Simulation summary

Calculations on gaseous WO2S (name: dioxosulfidotungsten) with PBE0-D3(BJ)//ωB97X-D3(BJ) (remark: not checked against measurements) yield a first vertical ionization energy of 9.83 eV, an ionization energy (adiabatic) of 9.55 eV, a vertical electron affinity (VEA) of 3.36 eV, an EA_ad of 3.59 eV and a vertical photodetachment energy of the anion of 4.17 eV.
With B2GP-PLYP-D3(BJ)//ωB97X-D3(BJ), we obtain for gaseous HfCl3(StBu) (name: (tert-butanethiolato)trichlorohafnium) (remark: not checked against measurements) a first vertical ionization energy of 9.32 eV, an ionization energy (adiabatic) of 8.91 eV, a vertical electron affinity (VEA) of 0.64 eV, an EA_ad of 0.96 eV and a vertical photodetachment energy of the anion of 1.55 eV.
Calculations on gaseous dioxane (name: 1,4-dioxane) with CCSD(T)//ωB97X-D3(BJ) yield a first vertical ionization energy of 9.43 eV and an ionization energy (adiabatic) of 9.04 eV.
With r²SCAN-D4//ωB97X-D3(BJ), we obtain for gaseous GaMe2(NHtBu) (name: (tert-butylamido)dimethylgallium) (remark: this method's mean absolute error is over its lab check's limit) a first vertical ionization energy of 8.04 eV.
With B2GP-PLYP-D3(BJ)//ωB97X-D3(BJ), we obtain for gaseous InH(NH3) (name: amminehydridoindium) (remark: not checked against measurements) a first vertical ionization energy of 7.09 eV, an ionization energy (adiabatic) of 6.90 eV, an adiabatic EA (anion relaxes to weakly associated fragments) of 0.03 eV and a VDE (fragmented anion, loosely held together) of 0.35 eV.
With PBE0-D3(BJ)//ωB97X-D3(BJ), we obtain for gaseous AlMe2(StBu) (name: (tert-butanethiolato)dimethylaluminium) (remark: not checked against measurements) a first vertical ionization energy of 8.65 eV, an ionization energy (adiabatic) of 8.08 eV, an EA_ad of 0.25 eV and a vertical photodetachment energy of the anion of 1.20 eV.
With CCSD(T)//ωB97X-D3(BJ), we obtain for gaseous SiH3(StBu) (name: (tert-butanethiolato)silane) (remark: not checked against measurements) a first vertical ionization energy of 8.99 eV and an ionization energy (adiabatic) of 8.69 eV.
With B2GP-PLYP-D3(BJ)//ωB97X-D3(BJ), we obtain for gaseous Fe(CO)4(NCMe) (name: (acetonitrile)tetracarbonyliron) (remark: not checked against measurements; the double hybrid and the other functionals disagree) a first vertical ionization energy of 8.57 eV and an ionization energy (adiabatic) of 7.98 eV.
Calculations on gaseous CrMe (name: methylchromium) with ωB97M-V//ωB97X-D3(BJ) (remark: not checked against measurements) yield a first vertical ionization energy of 7.20 eV, an ionization energy (adiabatic) of 7.16 eV, a vertical electron affinity (VEA) of 0.49 eV, an EA_ad of 0.52 eV and a vertical photodetachment energy of the anion of 0.52 eV.
With CCSD(T)//ωB97X-D3(BJ), we obtain for gaseous CF2=CFCH=CH2 (name: 1,1,2-trifluoro-1,3-butadiene) a first vertical ionization energy of 9.46 eV, an ionization energy (adiabatic) of 9.06 eV and an EA_ad of -0.08 eV.
With ωB97M-V//ωB97X-D3(BJ), we obtain for gaseous PtCp(OH) (name: (cyclopentadienyl)(hydroxo)platinum) (remark: not checked against measurements) a first vertical ionization energy of 8.11 eV, an ionization energy (adiabatic) of 7.34 eV, a vertical electron affinity (VEA) of 0.91 eV and an adiabatic electron affinity including structural rearrangement of the anion of 1.61 eV.
Calculations on gaseous YCl2(NCO) (name: dichloro(isocyanato)yttrium) with B2GP-PLYP-D3(BJ)//ωB97X-D3(BJ) (remark: not checked against measurements) yield a first vertical ionization energy of 11.04 eV, an ionization energy (adiabatic) of 10.43 eV, a vertical electron affinity (VEA) of 1.43 eV, an EA_ad of 1.57 eV and a vertical photodetachment energy of the anion of 1.77 eV.
With B2GP-PLYP-D3(BJ)//ωB97X-D3(BJ), we obtain for gaseous AlMe(NiPr2) (name: (diisopropylamido)(methyl)aluminium) (remark: not checked against measurements) a first vertical ionization energy of 6.77 eV, an ionization energy (adiabatic) of 5.50 eV, a vertical electron affinity (VEA) of 0.53 eV, an EA_ad of 0.88 eV and a vertical photodetachment energy of the anion of 1.18 eV.
Calculations on gaseous Cu(acac)(SMe2) (name: (acetylacetonato)(dimethyl sulfide)copper) with B2GP-PLYP-D3(BJ)//ωB97X-D3(BJ) (remark: not checked against measurements; the double hybrid and the other functionals disagree) yield a first vertical ionization energy of 8.09 eV and an ionization energy (adiabatic) of 7.38 eV.
With B2GP-PLYP-D3(BJ)//ωB97X-D3(BJ), we obtain for gaseous WH (name: tungsten monohydride) (remark: not checked against measurements; includes a large, rough spin-orbit shift) a first vertical ionization energy of 7.91 eV and an ionization energy (adiabatic) of 7.90 eV.
With PBE0-D3(BJ)//ωB97X-D3(BJ), we obtain for gaseous CI3 (name: triiodomethyl radical) (remark: not checked against measurements) a first vertical ionization energy of 7.49 eV, a vertical electron affinity (VEA) of 1.25 eV, an EA_ad of 2.32 eV and a vertical photodetachment energy of the anion of 3.04 eV.
With ωB97M-V//ωB97X-D3(BJ), we obtain for gaseous GeCl3(O2CH) (name: trichloro(formato)germane) (remark: not checked against measurements) a first vertical ionization energy of 11.30 eV, an ionization energy (adiabatic) of 10.46 eV, a vertical electron affinity (VEA) of 0.32 eV, an EA_ad of 1.95 eV and a vertical photodetachment energy of the anion of 3.72 eV.
With ωB97M-V//ωB97X-D3(BJ), we obtain for gaseous MgO (name: magnesium monoxide) (remark: not checked against measurements; spin-contaminated) a first vertical ionization energy of 7.58 eV, an ionization energy (adiabatic) of 7.56 eV and an EA_ad of 1.68 eV.
Calculations on gaseous CoF(NH2) (name: amidofluorocobalt) with CCSD(T)//ωB97X-D3(BJ) (remark: not checked against measurements) yield a first vertical ionization energy of 9.46 eV.
Calculations on gaseous SiH2I2 (name: diiodosilane) with B2GP-PLYP-D3(BJ)//ωB97X-D3(BJ) yield a first vertical ionization energy of 9.45 eV.
Calculations on gaseous GeF(dmamp) (name: (1-dimethylamino-2-methyl-2-propoxo)fluorogermanium) with B2GP-PLYP-D3(BJ)//ωB97X-D3(BJ) (remark: not checked against measurements) yield a first vertical ionization energy of 8.70 eV and an ionization energy (adiabatic) of 8.02 eV.
Calculations on gaseous Si(NH2)(OMe) (name: amido(methoxo)silicon) with PBE0-D3(BJ)//ωB97X-D3(BJ) (remark: not checked against measurements) yield a first vertical ionization energy of 8.75 eV and an ionization energy (adiabatic) of 8.21 eV.
With r²SCAN-D4//ωB97X-D3(BJ), we obtain for gaseous Ti(OEt) (name: ethoxotitanium) (remark: not checked against measurements; a ground state's spin is unsure) a first vertical ionization energy of 6.15 eV, an ionization energy (adiabatic) of 5.95 eV, a vertical electron affinity (VEA) of 0.52 eV and an EA_ad of 0.56 eV.
With r²SCAN-D4//ωB97X-D3(BJ), we obtain for gaseous SnClI3 (name: chlorotriiodotin) (remark: not checked against measurements) a first vertical ionization energy of 9.19 eV, an ionization energy (adiabatic) of 9.22 eV and an EA_ad of 2.92 eV.